Within PBEsol+SOC, CuF3 [C2/m] is found to have a net magnetic moment μ of 0.50 μB per atom.

Ba4MnCuSi6 [Fmm2] was studied in r2SCAN (remark: not the ground state), where its net magnetic moment μ equals 0.35 μB per atom.

The (010) surface of K2VCl3F [Immm] (12.2 Å film) was studied in LDA+U (remark: not the ground state), where its net magnetic moment μ equals 0.43 μB per atom.

a (100)-oriented Mn4GaAl5 surface [C2/m] (5.9-Å-thick slab) was studied in r²SCAN+rVV10, where its net magnetic moment μ equals 1.48 μB per atom.

Within optB88-vdW, BaSrRu2O6 [Imm2] is found to have a net magnetic moment μ of 0.30 μB per atom.

Within PBEsol, the (110) surface of Co3Cu [P4/mmm] (3.5 Å film) is found to have a net magnetic moment μ of 1.35 μB per atom.

Mn8N [Fm-3m] was studied in r2SCAN (remark: doubtful), where its net magnetic moment μ equals 0.30 μB per atom.

CuCo6Pd [Amm2] was studied in PBEsol, where its net magnetic moment μ equals 1.32 μB per atom.

The (110) surface of CoPt8 [I4/mmm] (17.5 Å film) was studied in r2SCAN, where its net magnetic moment μ equals 0.45 μB per atom.

a (100)-oriented Np2Pt2In surface [P4/mbm] (11.4-Å-thick slab) was studied in r²SCAN+SOC, where its net magnetic moment μ equals 1.50 μB per atom.

Within HISS, Hf2TaNbCr2N6 [C2] is found to have a net magnetic moment μ of 0.49 μB per atom.

The (10-10) surface of WCoGe [P-62m] (10.4 Å film) was studied in r2SCAN (remark: doubtful: the cells may differ in a second way, such as a distortion that only some of them made, so their differences needn't come from the stated change), where its net magnetic moment μ equals 0.19 μB per atom.

a (10-10)-oriented V2FePt6 surface [P-62m] (19.1-Å-thick slab) was studied in PBEsol (remark: not the ground state; doubtful: the cells may be in different spin or electronic states, so their differences needn't come from the stated change), where its net magnetic moment μ equals 0.31 μB per atom.

a (110)-oriented NpCl4 surface [I4_1/amd] (17.4-Å-thick slab) was studied in r2SCAN (remark: doubtful: the cell isn't fully relaxed), where its net magnetic moment μ equals 0.60 μB per atom.

Fe2Co3Ni4 [C2/m] was studied in HISS, where its net magnetic moment μ equals 1.63 μB per atom.

Within PBEsol, a (10-10)-oriented film of Ti2NiAl3 (≈9-Å-thick layer with the outermost Al substituted by Si, indices in the ordered crystal's lattice basis) is found to have a net magnetic moment μ of 0.18 μB per atom.

a (100)-oriented Ir4Co5 surface [I4/mmm] (7.7-Å-thick slab) was studied in LDA, where its net magnetic moment μ equals 0.94 μB per atom.

The (101) surface of NdZnAsO [P4/nmm] (3.6 Å film) was studied in PBEsol, where its net magnetic moment μ equals 0.75 μB per atom.

The (110) surface of CoAu5 [P4/mmm] (8.1 Å film) was studied in HSE12s (remark: doubtful: the cells may be in different spin or electronic states, so their differences needn't come from the stated change), where its net magnetic moment μ equals 0.41 μB per atom.

Within PBEsol, the (100) surface of NpFe2Si2 [I4/mmm] (3.9 Å film) is found to have a net magnetic moment μ of 0.16 μB per atom.

Co4PtNi4 [I4/mmm] was studied in r2SCAN, where its net magnetic moment μ equals 1.19 μB per atom.

Mn2Ta2O7 [C2/m] was studied in MVS (remark: not the ground state), where its net magnetic moment μ equals 0.91 μB per atom.

Within r2SCAN, the (100) surface of Mn3P [I-4] (8.8 Å film) is found to have a net magnetic moment μ of 2.56 μB per atom.

Ta4VCrFe2 [P4/mmm] was studied in PBEsol, where its net magnetic moment μ equals 0.02 μB per atom.

Within GAM, a (101) film of Sc5Cu4Al (about 13 Å thick ({510} on the underlying cubic axes), with Pd for the outermost Cu) is found to have a net magnetic moment μ of 0.04 μB per atom.

SmCuSi [P63/mmc] was studied in TM, where its net magnetic moment μ equals 1.80 μB per atom.

Within HSE06, a (11-20)-oriented MnRhAs surface [P6_3mc] (8.1-Å-thick slab) is found to have a net magnetic moment μ of 1.39 μB per atom.

a (100)-oriented SrMnSi surface [P4/nmm] (3.9-Å-thick slab) was studied in r2SCAN, where its net magnetic moment μ equals 0.92 μB per atom.

a (11-20)-oriented PdNi surface [P3m1] (5.3-Å-thick slab) was studied in PBEsol, where its net magnetic moment μ equals 0.56 μB per atom.

Within HSE06, the (100) surface of Gd2CoAl4Ge2 [I4/mmm] (4.1 Å film) is found to have a net magnetic moment μ of 1.87 μB per atom.

Within SOGGA, a (001)-oriented film of TiIn (~10 Å slab cut parallel to {10-10} of the hexagonal parent structure, with Ga occupying the outermost In sites) is found to have a net magnetic moment μ of 0.47 μB per atom.

Within r2SCAN, a (11-20)-oriented LiRaFeF6 surface [P312] (10.6-Å-thick slab) is found to have a net magnetic moment μ of 0.56 μB per atom.